r²SCAN+rVV10 gives antifluorite sodium oxide a density of 2.50 g/cm³ and a cohesive energy of 3.09 eV/atom. Measurements on it find a density of 2.36 g/cm³ and a cohesive energy of 210.8 kcal/mol (antifluorite).
DFT (r2SCAN) predicts that tetragonal TaHfSi (I4/mmm) has a density of 12.14 g/cm³, an energy above competing phases of 41 meV/atom, a cohesive energy of 7.04 eV/atom and a states at Fermi level of 0.38 per eV per atom.
DFT (r2SCAN) gives hexagonal BiNi$_{2}$S (P$\bar{6}$m2) a density of 9.11 g/cm³, an energy above competing phases of 236 meV/atom, a cohesive energy of 3.68 eV/atom and a states at Fermi level of 0.64 per eV per atom.
DFT (r2SCAN) predicts that cubic ordered In$_{0.75}$Al$_{0.25}$P (P$\bar{4}$3m) has a density of 4.24 g/cm³, an energy above competing phases of 9 meV/atom and a cohesive energy of 3.51 eV/atom.
DFT (r2SCAN) predicts that MnFeAl2 (P4/mmm) (no spin) has a density of 5.81 g/cm³, a cohesive energy of 3.72 eV/atom and a states at Fermi level of 1.558 per eV per atom.
r²SCAN+rVV10 predicts that La11Ni4Ag9 (Cmmm) has a density of 7.74 g/cm³, an energy above competing phases of 6 meV/atom, a cohesive energy of 4.21 eV/atom and a states at Fermi level of 0.82 per eV per atom.
DFT (r2SCAN) gives tetragonal Mn$_{2}$SrAs$_{2}$ (I4/mmm) a density of 5.28 g/cm³, an energy above competing phases of 5 meV/atom and a cohesive energy of 3.72 eV/atom.
r²SCAN+D4 gives orthorhombic Hg$_{2}$SiO$_{4}$ (Fddd) a density of 8.36 g/cm³ and an energy above competing phases of 11 meV/atom.
rev-vdW-DF2 gives rhombohedral TbLiS$_{2}$ (R$\bar{3}$m) a density of 4.73 g/cm³ and an energy above competing phases of -27 meV/atom.
DFT (r2SCAN) gives trigonal MnCu$_{2}$Te$_{2}$ (P$\bar{3}$m1) a density of 6.82 g/cm³, an energy above competing phases of 109 meV/atom and a cohesive energy of 3.29 eV/atom.
DFT (r2SCAN) gives NaSr2Ga7 (C222) a density of 5.17 g/cm³, an energy above competing phases of 56 meV/atom, a cohesive energy of 2.86 eV/atom and a states at Fermi level of 0.35 per eV per atom.
r²SCAN+rVV10 gives orthorhombic Sc$_{5}$AsSe$_{4}$ (Immm) a density of 5.07 g/cm³, an energy above competing phases of 19 meV/atom, a cohesive energy of 5.31 eV/atom and a states at Fermi level of 0.53 per eV per atom.
DFT (r2SCAN) predicts that Ba2TaN3 (C2/c) has a density of 6.79 g/cm³, an energy above competing phases of -256 meV/atom and a cohesive energy of 5.70 eV/atom.
DFT (r2SCAN) predicts that orthorhombic Zn$_{2}$BaO$_{3}$ (Cmc2$_{1}$) has a density of 5.87 g/cm³, an energy above competing phases of 8 meV/atom and a cohesive energy of 4.30 eV/atom.
DFT (PBEsol) gives tetragonal niobium phosphide (I4$_{1}$md) a density of 6.61 g/cm³ and a states at Fermi level of 0.05 per eV per atom. In experiments on it, the density is 6.5 g/cm³ (tetragonal, 298 K).
r²SCAN+rVV10 predicts that trigonal CdMg$_{2}$O$_{3}$ (P$\bar{3}$m1) has a density of 5.55 g/cm³, an energy above competing phases of 55 meV/atom and a cohesive energy of 4.65 eV/atom.
DFT (r2SCAN) predicts that orthorhombic Y$_{2}$SrS$_{4}$ (Pnma) has a density of 3.79 g/cm³, an energy above competing phases of -37 meV/atom and a cohesive energy of 5.58 eV/atom. Experimentally, Y2SrS4 (Pnma) has a density of 3.82 g/cm³ (orthorhombic, X-ray density).
DFT (PBEsol) predicts that monoclinic Hg$_{8}$Mg$_{7}$PbO$_{16}$ (C2/m) has a density of 8.28 g/cm³ and an energy above competing phases of 25 meV/atom.
DFT (r2SCAN) gives Mg3Ag4In (R-3m) a density of 6.99 g/cm³, an energy above competing phases of 0 meV/atom, a cohesive energy of 2.56 eV/atom and a states at Fermi level of 0.24 per eV per atom.
DFT (r2SCAN) predicts that BeZnGe2As4 (I-42m) has a density of 5.12 g/cm³, an energy above competing phases of 15 meV/atom and a cohesive energy of 3.29 eV/atom.
DFT (r2SCAN) gives hexagonal La$_{5}$Ge$_{3}$ (P6$_{3}$/mcm) a density of 6.18 g/cm³, an energy above competing phases of 36 meV/atom, a cohesive energy of 4.73 eV/atom and a states at Fermi level of 0.67 per eV per atom.
hybrid DFT (HSE06) gives triclinic AlGa$_{7}$La$_{8}$O$_{24}$ (P$\bar{1}$) a density of 7.15 g/cm³ and an energy above competing phases of 16 meV/atom.
r²SCAN+rVV10 gives monoclinic SnGeS$_{3}$ (P2$_{1}$/c) a density of 3.90 g/cm³, an energy above competing phases of -5 meV/atom and a cohesive energy of 3.80 eV/atom. In experiments on it, the density is 3.879 g/cm³ (monoclinic, calculated from X-ray cell).
DFT (r2SCAN) gives Mg8ZnN6 (P-1) a density of 3.05 g/cm³, an energy above competing phases of 78 meV/atom and a cohesive energy of 3.69 eV/atom.